DFT results

We ran GGA-PBEsol on the (11-20) surface of WC-type MoN [P-6m2] (8.5 Å film) and found that its mean distance to the closest neighbouring atom is 2.105 Å, its slab thickness d between the centres of the outermost atoms is 6.994 Å and its minimum nearest-neighbour distance is 2.064 Å. We ran r²SCAN on NiZnSe2 [R-3m, #166] and found that its formation energy per atom is -0.31 eV per atom. We ran PBE+U on the MgCoO2 (100) surface [Pmn2_1, #31] (9.8-Å-thick slab) (remark: not the ground state) and found that its electron affinity (EA) is 3.11 eV. We ran r2SCAN+D3(BJ) on As substituting for Zn in Mg2ZnSSe2 [I-4m2] (20% As) and found that its total spin magnetic moment of the cell is 1 μ_B and its highest spin magnetic moment among all atomic sites is 0.332 μ_B. We ran GGA-PBE on a neutral vacancy on the Zr sublattice in ordered Hf0.5Zr0.5C [Pmmn, #59] (relative to the pure elements, supercell of 32 atoms) (remark: doubtful: it includes the strain energy of another functional's geometry) and found that its defect formation energy is 8.80 eV. When a neutral vacancy on the Al sublattice (site 2 of 2) in MgAl3B8 [Pmmm, #47] (relative to the pure elements, supercell of 48 atoms) is calculated with GGA-PBEsol (remark: doubtful), the defect formation energy is 1.04 eV. When a neutral Cr-on-Mn antisite defect in MnCr2O4 [I4_1md, #109] (relative to the pure elements, supercell of 28 atoms) is calculated with GGA-PBEsol (remark: doubtful), the defect formation energy is 0.74 eV. When a neutral Al vacancy (next to 11 Al and 1 Cu) in CuAl4 [Immm] (35-atom cell) is calculated with GGA-PBEsol, the density of states N(E) averaged over approximately E_F ± 0.4 eV is 0.388 states/eV per atom. We ran GGA-PBE on SnGeSb2Te5 [Cm, #8] and found that its formation energy per atom is -0.11 eV per atom. When BaHg [Pm-3m, #221] is calculated with LDA, the density of states N(E) averaged over approximately E_F ± 0.2 eV is 0.666 states/eV per atom and the Fermi-surface average of v_F is 6.965 10⁵ m/s. When the Ta4V (010) surface [Fmmm, #69] (4.6-Å-thick slab) is calculated with GGA-PBE, the E_vac − E_F is 4.12 eV. When NbVO4 [F222, #22] is calculated with GGA-PBEsol, the density of states N(E) averaged over approximately E_F ± 0.4 eV is 0.526 states/eV per atom, the degree of spin polarisation around E_F is 85.35 % and the highest spin magnetic moment among all atomic sites is 1.293 μ_B.